We ran PBEsol on HSE06 geometries on interstitial F next to interstitial F in bixbyite In2O3 (Ia-3) (charge -1, spin 1/2, about C1 symmetry, nucleus: In with 6 O at 2.12 to 2.26 Å, 2.26 Å from the atom with the most spin) (remark: the isotropic part lacks core polarization) and found that its ¹¹⁵In isotropic hyperfine constant is -73.6 MHz and its anisotropic ¹¹⁵In hyperfine interaction constant b (A∥ = a + 2b) is -1.71 MHz.
We ran ωB97M-V without VV10//ωB97X-D3(BJ) on gaseous SnOI (name: iodooxotin) and found that its magnitude of the dipole moment is 2.99 D.
We ran rev-vdW-DF2//r2SCAN+rVV10 on the etch step HBr(g) → Br (on 1 Al) + H (on 3 Al) (HBr breaking its H-Br bond) on adsorbate-free Al(111) (surface unit cell of 1.10 nm²) (remark: not checked against measurements) and found that its ΔE_ads before reaction (negative if bound) is -0.23 eV and its reaction energy from the separated reactants to the product is -1.22 eV.
We ran transition-state theory on HSE06-D3(BJ)//r2SCAN+rVV10 on the reaction [C4H7O2]* + MoO2Cl2 → Cl* + [C4H7O2]MoO2Cl at a full inhibitor layer of butanoic acid (bound by nPrCOOH + OH* → C4H7O2* + H2O; 3.4 per nm²), less one molecule per cell, on a-SiO2 slab with 4.1 surface OH per nm² (surface cell area 1.45 nm², p = 10 Pa) (remark: not checked against measurements; from a constrained structure, not a true saddle; one patch of a glass that a learned potential made; the slab has a lower form; with estimated vibrations) and found that its log10 of the surface reaction rate constant relative to the adsorbed state, k in s⁻¹, T = 400 °C is 1.5.
We ran hybrid DFT (HSE06) on an O vacancy in amorphous In-Zn oxide (In:Zn = 1:5) (150-atom sample no. 3) (remark: a learned potential made the glass; not checked against measurements; corrected for the glass's own relaxation; a lower path may be missing) and found that its percolation barrier for migration, referenced to the deepest site, charge +2 is 1.31 eV.
We ran HSE06 on r2SCAN geometries on a Ga atom (bonded to 5 O at 1.87 to 2.13 Å) (the lower in coupling of 2 such) in amorphous InGaZnO4 (cooled at 3 K/ps) (defect-free, quenched sample 3) (remark: such values missed their lab check; a learned potential made the glass) and found that its ⁷¹Ga quadrupole coupling C_Q (eQV_zz/h) is -16.2 MHz.
We ran DFT (PBEsol) on an As interstitial (As_{i}) in germanium (q = -1) (remark: from a small supercell, whose images affect the defect strongly) and found that its As–Ge distance (7th nearest Ge atom) is 3.19 Å.
When a surface Y atom (bonded to 3 O and 4 F; 1.2 Å below the surface's top heavy atom; one of 5 alike) of surface-fluorinated (111)-oriented bixbyite Y2O3 (fluorine areal density 9.3 nm⁻²) is calculated with r2SCAN ΔSCF on r2SCAN+rVV10 geometries (remark: its lab check passed, but had no case like this; one of several forms of this termination; its calibration, in a metal, may not carry over; less sure for a transition metal in a compound), the Y 3d5/2 binding energy (referenced to the vacuum level, calibrated to one measured line) is 162.24 eV.